Compound & Symmetry & System & Functional & Remark & Energy of formation [eV] \\
\hline
Ga$_{5}$AlN$_{6}$ & C222 & neutral Ga vacancy (site 2 of 3), 24-atom supercell, elemental reference states & SevenNet-0 (machine-learned potential) & - & 7.35 \\
Al$_2$GaInN$_4$ & I$\bar{4}$2m & neutral Ga antisite on the N site, 40-site supercell, all Δμ = 0 relative to the elemental phases & AM05 & doubtful: it includes the strain energy of another functional's geometry & 6.70 \\
Sn2Ge3Te5 & Cm & neutral Cu interstitial, 40-atom cell, from the pure elements & r2SCAN meta-GGA & - & 1.34 \\
Hf$_{2}$V$_{2}$C$_{3}$N & Pmmm & neutral H in an interstitial position, 32-atom supercell, elemental reference states & r2SCAN+SOC & - & 1.28 \\
LiBa$_{3}$Ta$_{2}$O$_{9}$ & P-3m1 & neutral O vacancy (next to 1 Li and 1 Ta), 30-atom supercell, elemental reference states & SevenNet-0 (machine-learned potential) & - & 0.22 \\
Ga$_{4}$NP$_{2}$Sb & Pmm2 & neutral Ga vacancy (next to 4 P), 32-atom supercell, elemental reference states & r2SCAN+SOC & doubtful: it includes the strain energy of another functional's geometry & 3.10 \\
Mg$_{15}$Sb & P-6m2 & neutral Sb antisite on the Mg site (site 2 of 5), Sb-rich environment, 48 atoms per supercell & PET-OMat-S (machine-learned potential) & - & -0.51 \\
AgAl$_{7}$ & R-3m & neutral Al self-interstitial, Ag-rich environment, 32 atoms per supercell & r2SCAN meta-GGA & doubtful & 3.86 \\
Li$_{2}$BaCaP$_{2}$ & P-3m1 & neutral Ar in an interstitial position, 54-atom supercell, elemental reference states & DFT-LDA & doubtful: it includes the strain energy of another functional's geometry & 2.12 \\
TaNb$_{7}$As$_{3}$P$_{5}$ & C2 & neutral As vacancy (next to 4 Nb and 2 Ta), 32-atom supercell, elemental reference states & SevenNet-l3i5 (machine-learned potential) & - & 2.69 \\
BaPtIn$_{5}$ & P4/mmm & neutral Ba vacancy, 28-atom supercell, elemental reference states & MACE-MPA-0 (machine-learned potential) & - & 1.94 \\
Pd$_{2}$AuSn & P4/mmm & neutral Au vacancy, 32-atom supercell, elemental reference states & HSE06 hybrid DFT & doubtful: it includes the strain energy of another functional's geometry & 0.60 \\
RuAl$_{12}$ & Im-3 & neutral C in an interstitial position, Al-rich environment, 26 atoms per supercell & HSE06 hybrid DFT & doubtful: it includes the strain energy of another functional's geometry & 2.00 \\
Ca$_{3}$Cu$_{2}$Ni$_{2}$As$_{4}$ & P-3m1 & neutral Cu vacancy, 33-atom supercell, elemental reference states & DFT (PBEsol) & - & 0.58 \\
Zr$_{6}$SnBi$_{2}$ & P31m & neutral Zr vacancy (4-fold site), 27-atom supercell, elemental reference states & r2SCAN meta-GGA & - & 0.86 \\
Ti4PdS8 & F-43m & neutral Ti vacancy, 52-atom cell, from the pure elements & r2SCAN+SOC & - & 5.61 \\
Pd$_{6}$Au$_{2}$Ag & C2/m & neutral Ag vacancy, 36-atom supercell, elemental reference states & N12 & doubtful: it includes the strain energy of another functional's geometry & 1.71 \\
Zr$_{3}$TaN$_{4}$ & R-3m & neutral Zr vacancy (site 1 of 2), 32-atom supercell, elemental reference states & DFT (PBEsol) & - & 3.22 \\
TiTaO$_{4}$ & P2$_{1}$/c & neutral O vacancy (next to 1 Ta and 2 Ti), 36-atom supercell, elemental reference states & SevenNet-l3i5 (machine-learned potential) & - & 5.52 \\
Zr$_{5}$TaSb$_{2}$ & C2/c & neutral Ta antisite on the Zr site (6-fold site), 32-atom supercell, elemental reference states & DFT (PBEsol) & - & 0.91 \\
Fe$_{6}$Ga$_{2}$Al & C2/m & neutral Al antisite on the Fe site (next to 1 Al, 9 Fe and 4 Ga), 27-atom supercell, elemental reference states & HSE06 hybrid DFT & doubtful: it includes the strain energy of another functional's geometry & 0.45 \\
Eu$_{2}$O$_{2}$S & P-3m1 & neutral Cu in an interstitial position, 30-atom supercell, elemental reference states & PET-OMat-S (machine-learned potential) & - & -0.08 \\
Y$_{6}$PtIn$_{2}$ & P-62m & neutral Pt self-interstitial, 27-atom supercell, elemental reference states & DFT-LDA & doubtful: it includes the strain energy of another functional's geometry & -1.74 \\
PtSeTe & C2/m & neutral H interstitial, 36-atom cell, from the pure elements & vdW-DF-C09 & doubtful: it includes the strain energy of another functional's geometry & 0.43 \\
Y$_{6}$Al$_{2}$N & Fm-3m & neutral Al vacancy, 36-atom supercell, elemental reference states & DFT (PBEsol) & - & 3.34 \\
NbPdGe & P-62m & neutral Pd antisite on the Ge site (next to 3 Nb and 6 Pd), 27-atom supercell, elemental reference states & DFT-LDA & doubtful: it includes the strain energy of another functional's geometry & 1.06 \\
HfCo4Zn8 & C2/m & neutral H interstitial, 26-atom cell, from the pure elements & HSE06 hybrid DFT & doubtful: it includes the strain energy of another functional's geometry & -0.26 \\
Ga$_{7}$AlP$_{8}$ & Cm & neutral P vacancy (site 4 of 8), 32-atom supercell, elemental reference states & HSE06 hybrid DFT & doubtful: it includes the strain energy of another functional's geometry & 2.76 \\
Y$_{2}$Ga$_{3}$Al$_{3}$ & R-3m & neutral Al antisite on the Ga site, 32-atom supercell, elemental reference states & PET-OMAD-S (machine-learned potential) & - & 0.15 \\
TaPt3S4Se4 & P3m1 & neutral Pt vacancy (site 1 of 3), 36-atom cell, from the pure elements & rVV10 & - & 3.30 \\
Sc$_{2}$Bi$_{3}$SbTe$_{9}$ & P1 & neutral Bi vacancy (site 3 of 3), 30-atom supercell, elemental reference states & rVV10 & - & 2.13 \\
La4Ni3Pb4 & R3 & neutral Ni-on-La antisite (7-fold site), 33-atom cell, from the pure elements & DFT (PBEsol) & - & 0.81 \\